Calculated properties

## a-SiO2 with a surface fluorine concentration of 4.1 at./nm², etch step (*O)SiF3 + H2O(g) → *OH + SiF3(OH)(g) (H2O breaking the last Si-O back bond; once the site has reacted with 1 HF), Si site with initial Si-F bond lengths of 1.56, 1.57 and 1.57 Å and Si-O of 1.61 Å, cleavage of the 1.61 Å bond, 1.45 nm² surface cell
HSE06-D3(BJ)//r²SCAN+rVV10 with a ωB97M-V cluster correction results
remark: r2SCAN+rVV10 missed its lab check on barriers; one patch of a glass that a learned potential made; one site of one small amorphous model; the surface is metastable, as it has a lower form
activation energy from the adsorbed state: 1.01 eV
barrier height relative to the separated reactants: 0.71 eV
reverse barrier from the adsorbed products: 1.23 eV
overall activation energy (maximum energy rise from any state to any later state, desorption included): 1.01 eV

## H-covered Si(001)-2×1, strained by +3.0% in its plane, reaction Ge2H6(g) + H* → GeH3* + GeH4(g) (exchange with a surface group; the molecule's Ge atom gives one of its own H atoms to the leaving group, and takes the surface's) at a surface Si atom, 2.51 nm² cell
RPBE//r²SCAN+rVV10 results
remark: not checked against measurements
activation energy from the adsorbed state: 1.33 eV
transition state energy with respect to the isolated reactants: 1.67 eV
reverse barrier from the adsorbed products: 1.51 eV
overall activation energy, largest rise from any state to a later one, with desorption included: 1.67 eV